Computed values

Zn4Ga7Al (space group No. 164) | r²SCAN | imaginary part of the interband dielectric function at 3 eV: 12 | imaginary part of the interband dielectric function at 5 eV: 1.7
Pd8Au2Al (space group No. 12) | r²SCAN | imaginary part of the interband dielectric function at 3 eV: 11 | imaginary part of the interband dielectric function at 5 eV: 5.1
LaZrP2 (space group No. 166) | r²SCAN | imaginary part of the interband dielectric function at 0.5 eV: 13 | imaginary part of the interband dielectric function at 0.75 eV: 8.5 | imaginary part of the interband dielectric function at 1 eV: 7.2 | imaginary part of the interband dielectric function at 1.25 eV: 5.8 | imaginary part of the interband dielectric function at 1.5 eV: 5.1 | imaginary part of the interband dielectric function at 2 eV: 7.8
YSc2AuC (space group P4/mmm) | r²SCAN | imaginary part of the interband dielectric function at 3 eV: 11 | imaginary part of the interband dielectric function at 5 eV: 8.0
Ta4CN3 (space group No. 221) | r²SCAN | imaginary part of the interband dielectric function at 3 eV: 3.4 | imaginary part of the interband dielectric function at 5 eV: 4.9
CaSc4Au5 (space group No. 123) | r²SCAN | imaginary part of the interband dielectric function at 0.5 eV: 114 | imaginary part of the interband dielectric function at 0.75 eV: 30 | imaginary part of the interband dielectric function at 1 eV: 12 | imaginary part of the interband dielectric function at 1.25 eV: 7.1 | imaginary part of the interband dielectric function at 1.5 eV: 6.3 | imaginary part of the interband dielectric function at 2 eV: 5.9
Mg2RhAu5 (space group No. 55) | r²SCAN | imaginary part of the interband dielectric function at 0.5 eV: 37 | imaginary part of the interband dielectric function at 0.75 eV: 71 | imaginary part of the interband dielectric function at 1 eV: 72 | imaginary part of the interband dielectric function at 1.25 eV: 42 | imaginary part of the interband dielectric function at 1.5 eV: 28 | imaginary part of the interband dielectric function at 2 eV: 22
Ag4InP10 (space group No. 160) | r²SCAN | imaginary part of the interband dielectric function at 3 eV: 8.9 | imaginary part of the interband dielectric function at 5 eV: 12
Fe5Co2 (space group No. 166) | r²SCAN | imaginary part of the interband dielectric function at 3 eV: 17 | imaginary part of the interband dielectric function at 5 eV: 5.3
Sc3Au4In (space group No. 123) | r²SCAN | imaginary part of the interband dielectric function at 3 eV: 12 | imaginary part of the interband dielectric function at 5 eV: 9.1
La2Cu4AgSn3 (space group No. 115) | r²SCAN | imaginary part of the interband dielectric function at 0.5 eV: 49 | imaginary part of the interband dielectric function at 0.75 eV: 40 | imaginary part of the interband dielectric function at 1 eV: 30 | imaginary part of the interband dielectric function at 1.25 eV: 23 | imaginary part of the interband dielectric function at 1.5 eV: 21 | imaginary part of the interband dielectric function at 2 eV: 16
Sc2In3Al (space group Cmmm) | r²SCAN | imaginary part of the interband dielectric function at 3 eV: 14 | imaginary part of the interband dielectric function at 5 eV: 11
Zn5Al3 (space group No. 65) | r²SCAN | imaginary part of the interband dielectric function at 3 eV: 10 | imaginary part of the interband dielectric function at 5 eV: 1.4
Mg4Ag3Au (space group No. 166) | r²SCAN | imaginary part of the interband dielectric function at 0.5 eV: 39 | imaginary part of the interband dielectric function at 0.75 eV: 18 | imaginary part of the interband dielectric function at 1 eV: 20 | imaginary part of the interband dielectric function at 1.25 eV: 13 | imaginary part of the interband dielectric function at 1.5 eV: 15 | imaginary part of the interband dielectric function at 2 eV: 21
Ca2SiN2 (space group No. 64) | r²SCAN | imaginary part of the interband dielectric function at 3 eV: 2.2 | imaginary part of the interband dielectric function at 5 eV: 5.8
Ba2Au3SnGe4 (space group P-4m2) | r²SCAN | imaginary part of the interband dielectric function at 3 eV: 14 | imaginary part of the interband dielectric function at 5 eV: 5.9